Relaxed structures from a DFT study of an adatom of Ti on free-standing monolayer WSe2 (2H) under 2% biaxial compression

They can include metastable forms and reference structures, such as a clean host or a free molecule. Learned potentials proposed many of the starting structures, and made any amorphous part.

A slab (Se72TiW36, charge +2, net moment 2 μB), relaxed in r2SCAN+rVV10:
109
Lattice="19.3992 0 0 -9.6996 16.8002 0 0 0 19" pbc="T T F"
Se 3.233 1.866 7.025
Se 6.463 1.869 7.004
Se 9.7 1.869 6.992
Se 12.937 1.869 7.005
Se 16.167 1.866 7.025
Se -1.619 4.656 7.021
Se 1.62 4.656 7.021
Se 4.851 4.662 7.004
Se 8.084 4.667 6.99
Se 11.317 4.667 6.99
Se 14.549 4.662 7.005
Se -3.234 7.463 6.996
Se 0.001 7.456 7.003
Se 3.235 7.463 6.996
Se 6.469 7.466 6.992
Se 9.7 7.467 6.99
Se 12.931 7.465 6.992
Se -4.853 10.267 6.996
Se -1.618 10.265 6.993
Se 1.619 10.265 6.993
Se 4.854 10.267 6.996
Se 8.087 10.268 7.005
Se 11.313 10.268 7.005
Se -6.476 13.07 7.021
Se -3.242 13.072 7.003
Se 0 13.069 6.993
Se 3.243 13.072 7.003
Se 6.477 13.07 7.021
Se 9.7 13.067 7.025
Se -4.857 15.874 7.021
Se -1.619 15.87 6.996
Se 1.619 15.87 6.996
Se 4.858 15.874 7.021
Se 0 1.86 7.071
Se -8.088 15.87 7.071
Se 8.089 15.87 7.071
W 3.255 0.021 8.733
W 6.475 0.004 8.698
W 9.7 0.003 8.684
W 12.925 0.004 8.698
W 16.145 0.021 8.733
W 1.646 2.808 8.733
W 4.857 2.804 8.708
W 8.087 2.804 8.686
W 11.313 2.804 8.686
W 14.543 2.804 8.708
W 17.754 2.808 8.733
W 0.001 5.596 8.707
W 3.242 5.605 8.698
W 6.472 5.601 8.686
W 9.7 5.6 8.681
W 12.928 5.601 8.686
W 16.159 5.605 8.698
W -1.618 8.399 8.686
W 1.619 8.399 8.686
W 4.853 8.398 8.684
W 8.085 8.395 8.686
W 11.315 8.395 8.686
W 14.547 8.398 8.684
W -3.234 11.198 8.686
W 0.001 11.2 8.681
W 3.235 11.198 8.686
W 6.467 11.191 8.697
W 9.7 11.192 8.708
W 12.934 11.191 8.698
W -4.853 14.002 8.707
W -1.616 14.002 8.686
W 1.617 14.002 8.686
W 4.854 14.002 8.707
W 8.091 13.971 8.733
W 11.309 13.971 8.733
W 0.001 0 8.762
Se 0 1.945 10.418
Se 3.266 1.885 10.426
Se 6.487 1.872 10.387
Se 9.7 1.869 10.376
Se 12.913 1.872 10.387
Se 16.134 1.885 10.426
Se -1.632 4.701 10.402
Se 1.633 4.701 10.403
Se 4.865 4.681 10.387
Se 8.089 4.67 10.376
Se 11.311 4.67 10.376
Se 14.535 4.681 10.387
Se -3.237 7.477 10.38
Se 0.001 7.478 10.381
Se 3.238 7.477 10.38
Se 6.469 7.465 10.376
Se 9.7 7.46 10.376
Se 12.931 7.465 10.376
Se 8.078 10.247 10.387
Se 11.322 10.247 10.387
Se -4.842 10.258 10.38
Se -1.614 10.268 10.374
Se 1.615 10.268 10.374
Se 4.843 10.258 10.38
Se -6.444 13.036 10.402
Se 6.445 13.036 10.403
Se 9.7 13.029 10.425
Se -3.223 13.061 10.381
Se 0 13.064 10.374
Se 3.224 13.061 10.381
Se -8.015 15.828 10.418
Se 8.016 15.828 10.418
Se -4.812 15.863 10.403
Se -1.605 15.865 10.38
Se 1.606 15.865 10.38
Se 4.813 15.863 10.402
Ti 0 0 12.01

A slab (Se72TiW36, net moment 4 μB), relaxed in r2SCAN+rVV10:
109
Lattice="19.3992 0 0 -9.6996 16.8002 0 0 0 19" pbc="T T F"
Se 0.002 1.855 6.901
Se 3.236 1.867 6.879
Se 6.466 1.868 6.878
Se 9.701 1.867 6.874
Se 12.936 1.868 6.878
Se 16.167 1.867 6.878
Se -1.616 4.659 6.886
Se 1.617 4.658 6.887
Se 4.851 4.664 6.878
Se 8.084 4.667 6.873
Se 11.317 4.667 6.873
Se 14.55 4.665 6.878
Se -3.233 7.466 6.877
Se 0 7.461 6.881
Se 3.233 7.465 6.877
Se 6.466 7.466 6.874
Se 9.699 7.467 6.873
Se 12.933 7.467 6.874
Se -4.851 10.269 6.877
Se -1.617 10.267 6.877
Se 1.617 10.266 6.878
Se 4.85 10.268 6.877
Se 8.084 10.268 6.878
Se 11.313 10.269 6.878
Se -6.473 13.071 6.886
Se -3.238 13.07 6.881
Se 0.001 13.067 6.878
Se 3.239 13.07 6.881
Se 6.473 13.071 6.887
Se 9.699 13.067 6.879
Se -8.092 15.873 6.901
Se -4.855 15.871 6.886
Se -1.617 15.867 6.877
Se 1.619 15.867 6.877
Se 4.858 15.871 6.887
Se 8.095 15.873 6.9
W 0.001 0 8.598
W 3.234 0.017 8.579
W 6.471 0.003 8.568
W 9.701 0.001 8.565
W 12.931 0.003 8.568
W 16.168 0.017 8.578
W 1.633 2.791 8.579
W 4.852 2.8 8.571
W 8.086 2.802 8.564
W 11.316 2.802 8.564
W 14.55 2.801 8.57
W 17.769 2.792 8.579
W 0 5.595 8.574
W 3.238 5.6 8.569
W 6.47 5.6 8.564
W 9.7 5.6 8.562
W 12.931 5.601 8.564
W 16.162 5.602 8.568
W -4.851 8.4 8.564
W -1.617 8.4 8.567
W 1.617 8.4 8.567
W 4.851 8.399 8.565
W 8.084 8.398 8.564
W 11.315 8.399 8.564
W -3.234 11.201 8.567
W 0 11.2 8.567
W 3.233 11.2 8.567
W 6.467 11.196 8.569
W 9.699 11.199 8.571
W 12.931 11.197 8.568
W -4.854 14.003 8.574
W -1.616 14.001 8.567
W 1.617 14.001 8.567
W 4.855 14.003 8.574
W 8.098 13.994 8.579
W 11.302 13.992 8.579
Se 0.001 1.895 10.296
Se 3.245 1.872 10.281
Se 6.473 1.87 10.258
Se 9.701 1.868 10.254
Se 12.929 1.87 10.257
Se 16.157 1.873 10.28
Se -1.624 4.673 10.261
Se 1.624 4.672 10.262
Se 4.856 4.669 10.257
Se 8.086 4.668 10.253
Se 11.315 4.668 10.253
Se 14.545 4.67 10.256
Se -3.235 7.469 10.255
Se 0 7.467 10.257
Se 3.235 7.468 10.256
Se 6.468 7.466 10.254
Se 9.7 7.464 10.253
Se 12.931 7.467 10.254
Se -4.85 10.265 10.255
Se -1.617 10.267 10.256
Se 1.616 10.267 10.256
Se 4.849 10.264 10.256
Se 8.083 10.261 10.257
Se 11.315 10.261 10.257
Se -6.465 13.058 10.261
Se -3.233 13.067 10.258
Se 0.001 13.066 10.256
Se 3.233 13.067 10.258
Se 6.465 13.058 10.262
Se 9.699 13.056 10.28
Se -8.057 15.853 10.296
Se -4.84 15.87 10.262
Se -1.613 15.867 10.256
Se 1.616 15.868 10.256
Se 4.843 15.871 10.261
Se 8.061 15.855 10.296
Ti 0 0 12.127

A slab (Se72TiW36, net moment 4 μB), relaxed in r2SCAN+rVV10:
109
Lattice="19.3992 0 0 -9.6996 16.8002 0 0 0 19" pbc="T T F"
Se 0.001 1.866 6.77
Se 3.234 1.87 6.779
Se 6.468 1.866 6.78
Se 9.7 1.866 6.781
Se 12.934 1.869 6.78
Se 16.166 1.866 6.771
Se -1.617 4.671 6.771
Se 1.62 4.664 6.779
Se 4.85 4.666 6.781
Se 8.084 4.666 6.78
Se 11.316 4.666 6.782
Se 14.546 4.663 6.78
Se -3.234 7.464 6.783
Se 0 7.464 6.782
Se 3.233 7.466 6.78
Se 6.467 7.466 6.779
Se 9.699 7.465 6.78
Se 12.933 7.466 6.781
Se -4.85 10.266 6.782
Se -1.616 10.266 6.781
Se 1.617 10.266 6.781
Se 4.849 10.266 6.78
Se 8.083 10.266 6.78
Se 11.317 10.265 6.78
Se -6.467 13.066 6.782
Se -3.233 13.066 6.781
Se 0 13.066 6.781
Se 3.235 13.067 6.782
Se 6.47 13.065 6.779
Se 9.697 13.064 6.779
Se -8.077 15.863 6.771
Se -4.851 15.867 6.782
Se -1.616 15.866 6.782
Se 1.619 15.868 6.783
Se 4.847 15.864 6.772
Se 8.084 15.866 6.77
W 3.229 0.002 8.469
W 6.467 0 8.47
W 9.7 0 8.471
W 12.939 0.002 8.47
W -1.615 2.806 8.457
W 1.619 2.8 8.466
W 4.852 2.799 8.469
W 8.083 2.8 8.47
W 11.315 2.798 8.471
W 14.549 2.8 8.467
W 0 5.594 8.469
W 3.234 5.601 8.469
W 6.468 5.6 8.469
W 9.699 5.6 8.47
W 12.932 5.601 8.471
W 16.166 5.593 8.47
W -1.617 8.4 8.47
W 1.618 8.399 8.47
W 4.851 8.399 8.469
W 8.083 8.399 8.469
W 11.315 8.399 8.47
W 14.548 8.399 8.471
W -6.467 11.198 8.47
W -3.233 11.199 8.471
W 0 11.2 8.47
W 3.234 11.199 8.47
W 6.466 11.198 8.469
W 9.701 11.197 8.469
W -4.849 13.999 8.47
W -1.616 13.999 8.471
W 1.617 14 8.47
W 4.855 14.002 8.469
W 8.084 13.998 8.466
W 11.312 14.002 8.469
W -9.692 16.795 8.456
W 6.462 16.795 8.457
Se -0.018 1.855 10.161
Se 3.235 1.869 10.16
Se 6.467 1.866 10.16
Se 9.699 1.866 10.16
Se 12.933 1.868 10.161
Se 16.187 1.854 10.163
Se -1.616 4.664 10.163
Se 1.62 4.666 10.16
Se 4.851 4.666 10.158
Se 8.083 4.667 10.159
Se 11.316 4.666 10.159
Se 14.547 4.665 10.161
Se -3.233 7.463 10.158
Se 0 7.463 10.157
Se 3.234 7.466 10.159
Se 6.467 7.466 10.159
Se 9.698 7.466 10.159
Se 12.932 7.466 10.16
Se -4.85 10.266 10.159
Se -1.616 10.266 10.16
Se 1.617 10.266 10.159
Se 4.85 10.265 10.159
Se 8.083 10.265 10.158
Se 11.316 10.265 10.16
Se -6.469 13.067 10.157
Se -3.233 13.066 10.16
Se 0.001 13.066 10.16
Se 3.237 13.068 10.157
Se 6.469 13.064 10.16
Se 9.699 13.063 10.16
Se -8.084 15.867 10.163
Se -4.852 15.867 10.157
Se -1.616 15.866 10.16
Se 1.62 15.868 10.158
Se 4.853 15.867 10.163
Se 8.084 15.888 10.161
Ti 17.788 0.926 12.23

A slab (Se72TiW36, net moment 2 μB), relaxed in r2SCAN+rVV10:
109
Lattice="19.3992 0 0 -9.6996 16.8002 0 0 0 19" pbc="T T F"
Se 6.462 1.869 6.941
Se 9.7 1.867 6.929
Se 12.939 1.87 6.941
Se 4.851 4.661 6.939
Se 8.084 4.667 6.927
Se 11.317 4.667 6.928
Se 14.55 4.66 6.94
Se -3.232 7.463 6.935
Se 0.001 7.455 6.938
Se 3.233 7.463 6.933
Se 6.468 7.466 6.928
Se 9.7 7.466 6.926
Se 12.933 7.466 6.928
Se -4.852 10.269 6.934
Se -1.617 10.267 6.931
Se 1.618 10.266 6.932
Se 4.853 10.269 6.933
Se 8.089 10.269 6.939
Se 11.312 10.27 6.94
Se -3.241 13.072 6.938
Se 0.001 13.068 6.931
Se 3.243 13.072 6.938
Se -1.62 15.868 6.935
Se 1.621 15.868 6.935
Se 0 1.832 7
Se 3.23 1.865 6.955
Se 16.173 1.864 6.956
Se -1.614 4.647 6.96
Se 1.615 4.646 6.961
Se -6.481 13.079 6.959
Se 6.483 13.079 6.96
Se 9.7 13.07 6.953
Se -8.113 15.886 7.006
Se -4.868 15.875 6.96
Se 4.869 15.875 6.96
Se 8.114 15.886 7.003
W 6.472 0.004 8.631
W 9.7 0.002 8.621
W 12.929 0.005 8.631
W 4.853 2.803 8.638
W 8.088 2.804 8.622
W 11.313 2.803 8.622
W 14.548 2.802 8.639
W 0.001 5.597 8.642
W 3.243 5.603 8.63
W 6.472 5.601 8.621
W 9.7 5.601 8.617
W 12.929 5.602 8.621
W 16.158 5.602 8.63
W -1.614 8.4 8.623
W 1.616 8.4 8.623
W 4.853 8.399 8.619
W 8.086 8.395 8.62
W 11.315 8.394 8.621
W 14.548 8.399 8.62
W -3.232 11.201 8.623
W 0 11.201 8.62
W 3.234 11.201 8.623
W 6.468 11.192 8.629
W 9.7 11.196 8.637
W 12.933 11.194 8.63
W -4.852 14.002 8.642
W -1.616 13.999 8.624
W 1.618 13.999 8.624
W 4.853 14.002 8.642
W -0.003 0.009 8.737
W 3.235 0.026 8.664
W 16.167 0.023 8.665
W 1.634 2.784 8.663
W 17.767 2.787 8.665
W 8.107 13.989 8.662
W 11.295 13.985 8.663
Se 6.479 1.873 10.319
Se 9.7 1.868 10.313
Se 12.922 1.873 10.32
Se -1.629 4.688 10.331
Se 1.631 4.686 10.329
Se 4.862 4.675 10.319
Se 8.088 4.67 10.311
Se 11.313 4.67 10.31
Se 14.538 4.674 10.32
Se -3.235 7.473 10.312
Se 0.001 7.474 10.319
Se 3.237 7.473 10.312
Se 6.469 7.466 10.312
Se 9.7 7.462 10.311
Se 12.932 7.466 10.312
Se -4.845 10.261 10.313
Se -1.614 10.268 10.311
Se 1.616 10.268 10.311
Se 4.847 10.261 10.313
Se 8.083 10.253 10.318
Se 11.318 10.253 10.318
Se -6.455 13.046 10.33
Se 6.457 13.046 10.329
Se -3.226 13.063 10.319
Se 0.001 13.065 10.312
Se 3.228 13.063 10.319
Se -4.826 15.867 10.331
Se -1.61 15.866 10.313
Se 1.611 15.866 10.313
Se 4.827 15.867 10.331
Se 3.257 1.881 10.367
Se 16.145 1.879 10.368
Se 0 1.952 10.406
Se 9.7 13.038 10.365
Se -8.016 15.827 10.394
Se 8.016 15.827 10.395
Ti 9.7 16.791 12.074

A slab (Se72TiW36, charge +1, net moment 3 μB), relaxed in r2SCAN+rVV10:
109
Lattice="19.3992 0 0 -9.6996 16.8002 0 0 0 19" pbc="T T F"
Se 6.463 1.868 6.942
Se 9.7 1.868 6.932
Se 12.937 1.868 6.942
Se 4.85 4.662 6.942
Se 8.084 4.666 6.931
Se 11.317 4.666 6.931
Se 14.55 4.662 6.942
Se -3.233 7.464 6.935
Se 0.001 7.458 6.941
Se 3.234 7.464 6.935
Se 6.468 7.466 6.932
Se 9.7 7.467 6.931
Se 12.932 7.466 6.932
Se -4.852 10.268 6.935
Se -1.617 10.266 6.933
Se 1.619 10.266 6.933
Se 4.853 10.268 6.935
Se 8.087 10.269 6.942
Se 11.313 10.269 6.942
Se -3.24 13.071 6.941
Se 0.001 13.068 6.933
Se 3.242 13.071 6.941
Se -1.618 15.868 6.935
Se 1.62 15.868 6.935
Se 0.001 1.847 7.006
Se 3.233 1.866 6.957
Se 16.168 1.866 6.957
Se -1.616 4.655 6.956
Se 1.617 4.655 6.956
Se -6.476 13.072 6.956
Se 6.477 13.072 6.956
Se 9.7 13.068 6.957
Se -8.099 15.877 7.006
Se -4.859 15.873 6.956
Se 4.86 15.872 6.956
Se 8.101 15.877 7.006
W 6.473 0.003 8.633
W 9.7 0.002 8.623
W 12.927 0.003 8.633
W 4.854 2.802 8.642
W 8.086 2.803 8.625
W 11.314 2.803 8.624
W 14.546 2.802 8.642
W 0.001 5.597 8.642
W 3.239 5.604 8.633
W 6.471 5.601 8.624
W 9.7 5.6 8.621
W 12.93 5.601 8.624
W 16.161 5.604 8.633
W -4.851 8.399 8.623
W -1.617 8.4 8.625
W 1.619 8.4 8.625
W 4.852 8.399 8.623
W 8.085 8.396 8.624
W 11.316 8.396 8.624
W -3.233 11.199 8.625
W 0.001 11.2 8.622
W 3.235 11.199 8.625
W 6.467 11.193 8.633
W 9.7 11.196 8.642
W 12.934 11.193 8.633
W -4.852 14.002 8.642
W -1.616 14.001 8.625
W 1.617 14.001 8.625
W 4.853 14.001 8.642
W 0.001 0 8.715
W 3.247 0.021 8.662
W 16.153 0.02 8.662
W 1.642 2.801 8.662
W 17.759 2.801 8.662
W 8.095 13.979 8.662
W 11.306 13.979 8.663
Se 6.481 1.87 10.322
Se 9.7 1.868 10.314
Se 12.92 1.87 10.322
Se -1.629 4.69 10.334
Se 1.63 4.69 10.334
Se 4.861 4.677 10.322
Se 8.087 4.669 10.314
Se 11.313 4.669 10.314
Se 14.54 4.676 10.322
Se -3.236 7.474 10.316
Se 0.001 7.475 10.319
Se 3.237 7.474 10.317
Se 6.468 7.466 10.314
Se 9.7 7.462 10.314
Se 12.932 7.466 10.314
Se -4.844 10.26 10.317
Se -1.614 10.267 10.313
Se 1.616 10.267 10.313
Se 4.846 10.26 10.317
Se 8.08 10.253 10.322
Se 11.32 10.253 10.322
Se -6.452 13.044 10.334
Se 6.453 13.044 10.334
Se -3.225 13.062 10.319
Se 0.001 13.065 10.313
Se 3.227 13.062 10.319
Se -4.822 15.866 10.334
Se -1.608 15.866 10.317
Se 1.609 15.866 10.317
Se 4.823 15.866 10.334
Se 0 1.943 10.372
Se 3.257 1.88 10.358
Se 16.144 1.88 10.357
Se 9.7 13.04 10.358
Se -8.017 15.829 10.371
Se 8.019 15.829 10.368
Ti 9.696 16.798 12.069

A slab (Se72TiW36, charge +1, net moment 3 μB), relaxed in r2SCAN+rVV10:
109
Lattice="19.3992 0 0 -9.6996 16.8002 0 0 0 19" pbc="T T F"
Se 0.012 1.871 6.862
Se 3.236 1.871 6.871
Se 6.468 1.867 6.869
Se 9.699 1.867 6.87
Se 12.93 1.87 6.87
Se 16.156 1.872 6.862
Se -1.617 4.679 6.854
Se 1.622 4.665 6.871
Se 4.851 4.667 6.871
Se 8.083 4.667 6.87
Se 11.315 4.667 6.871
Se 14.544 4.666 6.87
Se -3.235 7.467 6.869
Se 0.003 7.467 6.869
Se 3.235 7.466 6.87
Se 6.467 7.466 6.87
Se 9.699 7.466 6.87
Se 12.931 7.467 6.87
Se -4.85 10.266 6.869
Se -1.616 10.266 6.868
Se 1.618 10.266 6.869
Se 4.851 10.265 6.871
Se 8.083 10.265 6.872
Se 11.315 10.265 6.87
Se -6.466 13.063 6.869
Se -3.232 13.066 6.868
Se 0.001 13.066 6.868
Se 3.234 13.064 6.87
Se 6.47 13.062 6.872
Se 9.697 13.061 6.872
Se -8.07 15.858 6.855
Se -4.847 15.867 6.87
Se -1.616 15.867 6.869
Se 1.615 15.868 6.87
Se 4.84 15.859 6.856
Se 8.084 15.853 6.862
W -1.616 2.817 8.532
W -9.684 16.79 8.534
W 6.453 16.79 8.533
W 3.232 0 8.558
W 6.468 0.001 8.559
W 9.699 0.001 8.559
W 12.936 0 8.558
W 1.628 2.805 8.565
W 4.853 2.8 8.562
W 8.083 2.801 8.56
W 11.314 2.8 8.562
W 14.538 2.806 8.565
W -3.233 5.597 8.557
W 0 5.597 8.558
W 3.236 5.601 8.562
W 6.468 5.6 8.561
W 9.699 5.6 8.561
W 12.931 5.602 8.562
W -1.616 8.4 8.558
W 1.619 8.399 8.559
W 4.851 8.399 8.56
W 8.083 8.398 8.561
W 11.315 8.399 8.56
W 14.547 8.4 8.559
W -6.467 11.198 8.56
W -3.233 11.199 8.558
W 0.001 11.199 8.558
W 3.234 11.198 8.56
W 6.466 11.197 8.563
W 9.7 11.196 8.563
W -8.083 14 8.558
W -4.849 13.999 8.558
W -1.616 14 8.558
W 1.617 14 8.558
W 4.852 14.001 8.559
W 8.084 13.987 8.567
Se -0.011 1.859 10.228
Se 16.178 1.86 10.227
Se -1.617 4.667 10.244
Se -3.233 7.467 10.246
Se 0 7.467 10.247
Se -4.848 10.266 10.249
Se -1.616 10.266 10.248
Se 1.616 10.266 10.249
Se -6.464 13.065 10.248
Se -3.232 13.066 10.248
Se 0 13.066 10.248
Se 3.233 13.066 10.248
Se -8.081 15.865 10.245
Se -4.848 15.866 10.247
Se -1.616 15.865 10.249
Se 1.616 15.866 10.247
Se 4.85 15.866 10.245
Se 8.084 15.88 10.23
Se 3.244 1.865 10.252
Se 6.47 1.866 10.25
Se 9.697 1.866 10.25
Se 12.924 1.865 10.252
Se 1.62 4.675 10.252
Se 4.853 4.668 10.251
Se 8.083 4.667 10.251
Se 11.314 4.668 10.251
Se 14.545 4.675 10.252
Se 3.235 7.469 10.25
Se 6.467 7.466 10.251
Se 9.699 7.466 10.251
Se 12.931 7.469 10.251
Se 4.848 10.264 10.251
Se 8.083 10.263 10.252
Se 11.318 10.263 10.251
Se 6.462 13.059 10.253
Se 9.706 13.058 10.252
Ti 17.777 0.94 12.146

A slab (Se72TiW36, charge +1, net moment 1 μB), relaxed in r2SCAN+rVV10:
109
Lattice="19.3992 0 0 -9.6996 16.8002 0 0 0 19" pbc="T T F"
Se 3.233 1.869 7.018
Se 6.463 1.867 7.006
Se 9.7 1.867 6.997
Se 12.938 1.867 7.006
Se 16.168 1.869 7.019
Se -1.616 4.655 7.017
Se 1.617 4.656 7.017
Se 4.85 4.661 7.005
Se 8.084 4.665 6.993
Se 11.317 4.665 6.993
Se 14.55 4.661 7.006
Se -3.232 7.463 6.997
Se 0.001 7.459 7.002
Se 3.234 7.463 6.996
Se 6.468 7.464 6.993
Se 9.701 7.464 6.992
Se 12.933 7.464 6.993
Se -4.851 10.267 6.997
Se -1.617 10.266 6.995
Se 1.618 10.266 6.995
Se 4.852 10.267 6.996
Se 8.088 10.267 7.001
Se 11.314 10.267 7.001
Se -6.472 13.069 7.014
Se -3.24 13.072 7.004
Se 0.001 13.069 6.996
Se 3.241 13.072 7.004
Se 6.473 13.069 7.014
Se 9.701 13.069 7.011
Se -4.86 15.874 7.02
Se -1.618 15.868 6.998
Se 1.619 15.868 6.998
Se 4.861 15.874 7.02
Se 0.001 1.852 7.067
Se -8.096 15.871 7.063
Se 8.097 15.871 7.063
W 3.242 0.027 8.72
W 6.474 0.002 8.696
W 9.7 0.001 8.688
W 12.926 0.002 8.696
W 16.158 0.025 8.72
W 1.64 2.805 8.725
W 4.854 2.801 8.706
W 8.086 2.802 8.688
W 11.315 2.802 8.688
W 14.547 2.801 8.706
W 17.761 2.806 8.726
W -3.237 5.604 8.695
W 0.001 5.597 8.704
W 3.239 5.604 8.694
W 6.472 5.6 8.686
W 9.7 5.598 8.683
W 12.929 5.6 8.687
W -1.617 8.4 8.686
W 1.619 8.4 8.686
W 4.852 8.398 8.684
W 8.085 8.395 8.684
W 11.316 8.395 8.684
W 14.549 8.398 8.684
W -3.233 11.199 8.687
W 0.001 11.2 8.684
W 3.234 11.199 8.686
W 6.468 11.191 8.692
W 9.7 11.199 8.699
W 12.933 11.192 8.693
W -4.854 14.001 8.703
W -1.616 14.002 8.688
W 1.617 14.002 8.688
W 4.855 14.001 8.703
W 8.095 13.969 8.721
W 11.305 13.97 8.722
W 0 -0.001 8.766
Se 3.256 1.881 10.421
Se 6.481 1.869 10.386
Se 9.7 1.868 10.378
Se 12.919 1.869 10.386
Se 16.145 1.88 10.421
Se -1.628 4.694 10.397
Se 1.63 4.694 10.396
Se 4.861 4.677 10.384
Se 8.088 4.669 10.376
Se 11.313 4.669 10.377
Se 14.54 4.677 10.385
Se -3.235 7.474 10.378
Se 0.001 7.476 10.38
Se 3.237 7.474 10.378
Se 6.469 7.466 10.375
Se 9.7 7.462 10.374
Se 12.932 7.466 10.375
Se -4.845 10.259 10.377
Se -1.614 10.267 10.375
Se 1.616 10.267 10.375
Se 4.846 10.259 10.377
Se 8.082 10.252 10.381
Se 11.319 10.252 10.381
Se -6.451 13.039 10.395
Se 6.452 13.039 10.395
Se 9.7 13.042 10.42
Se -3.227 13.063 10.38
Se 0.001 13.064 10.376
Se 3.228 13.062 10.38
Se -8.033 15.816 10.425
Se 8.033 15.814 10.422
Se -4.827 15.868 10.394
Se -1.608 15.865 10.381
Se 1.61 15.865 10.381
Se 4.828 15.867 10.394
Se 0.001 1.967 10.459
Ti 9.697 16.772 12.008

A slab (Se72TiW36, charge +1, net moment 5 μB), relaxed in r2SCAN+rVV10:
109
Lattice="19.3992 0 0 -9.6996 16.8002 0 0 0 19" pbc="T T F"
Se -0.004 1.843 7.045
Se 3.226 1.861 7.005
Se 6.455 1.864 6.986
Se 9.695 1.866 6.972
Se 12.938 1.866 6.98
Se 16.168 1.861 6.991
Se 1.614 4.645 7
Se -1.613 4.654 6.988
Se 4.844 4.658 6.984
Se 8.08 4.662 6.97
Se 11.313 4.662 6.966
Se 14.548 4.661 6.974
Se -3.233 7.462 6.969
Se 0 7.459 6.976
Se 3.234 7.462 6.973
Se 6.463 7.461 6.969
Se 9.696 7.465 6.965
Se 12.933 7.464 6.963
Se -4.852 10.269 6.968
Se -1.614 10.267 6.968
Se 1.618 10.265 6.971
Se 4.851 10.27 6.973
Se 8.086 10.267 6.976
Se 11.311 10.265 6.972
Se -6.473 13.073 6.985
Se -3.241 13.071 6.977
Se 0 13.07 6.972
Se 3.245 13.073 6.98
Se 6.479 13.075 6.994
Se 9.696 13.067 6.983
Se -8.109 15.875 7.048
Se -4.87 15.876 7.002
Se -1.619 15.867 6.975
Se 1.62 15.866 6.975
Se 4.867 15.875 6.999
Se 8.117 15.884 7.054
W 3.23 0.013 8.713
W 9.701 0.001 8.664
W 12.926 0.002 8.672
W 16.163 0.026 8.703
W 1.627 2.792 8.712
W 4.849 2.801 8.686
W 8.08 2.8 8.665
W 11.313 2.799 8.662
W 14.55 2.804 8.676
W 17.755 2.804 8.696
W -0.001 5.6 8.68
W 3.234 5.605 8.673
W 6.468 5.596 8.664
W 9.699 5.6 8.657
W 12.926 5.6 8.658
W 16.161 5.6 8.665
W -4.851 8.4 8.655
W -1.62 8.401 8.66
W 1.618 8.398 8.663
W 4.852 8.401 8.661
W 8.08 8.394 8.659
W 11.316 8.391 8.656
W -3.232 11.196 8.66
W 0.002 11.202 8.66
W 3.232 11.2 8.664
W 6.468 11.192 8.669
W 9.702 11.197 8.672
W 12.93 11.194 8.664
W -4.852 14 8.68
W -1.618 14 8.665
W 1.619 13.998 8.666
W 4.857 14.004 8.682
W 8.104 13.975 8.695
W 11.305 13.966 8.689
W -3.227 16.797 8.675
W 0.015 0.017 8.775
Se 11.312 4.667 10.349
Se -3.238 7.471 10.349
Se 9.699 7.463 10.348
Se 12.933 7.465 10.347
Se -4.848 10.261 10.349
Se 3.249 1.876 10.409
Se 6.475 1.866 10.365
Se 9.699 1.868 10.354
Se 12.924 1.872 10.359
Se 16.146 1.882 10.402
Se -1.63 4.692 10.371
Se 1.625 4.691 10.375
Se 4.855 4.676 10.364
Se 8.087 4.668 10.353
Se 14.538 4.677 10.357
Se -0.003 7.477 10.357
Se 3.236 7.475 10.357
Se 6.467 7.464 10.352
Se -1.615 10.267 10.35
Se 1.615 10.266 10.352
Se 4.847 10.263 10.355
Se 8.084 10.253 10.355
Se 11.317 10.25 10.354
Se -6.454 13.041 10.369
Se 6.46 13.045 10.371
Se 9.703 13.038 10.397
Se -3.228 13.058 10.357
Se 0 13.065 10.353
Se 3.231 13.063 10.36
Se 8.032 15.83 10.433
Se -4.827 15.862 10.376
Se -1.607 15.863 10.359
Se 1.611 15.864 10.357
Se 4.83 15.87 10.373
Se -0.019 1.98 10.463
Se -8.014 15.797 10.453
Ti 0.043 0.039 12.037
